Simulation summary

Formula & Case & Method & Remark & E$_B$(In 3d5/2) (adsorbate-free surface E$_{vac}$ = 0, calibrated to one experimental line) [eV] \\
\hline
bare, unpassivated (101) surface of the anatase polymorph of TiO$_2$ & In atom (bonded to 3 C, and to O of the surface) of intact adsorbed InMe3, at a coverage of 0.86/nm² & r²SCAN ΔSCF on r²SCAN+rVV10 geometries & its lab check passed, but had no case like this; its calibration, in a metal, may not carry over & 448.98 \\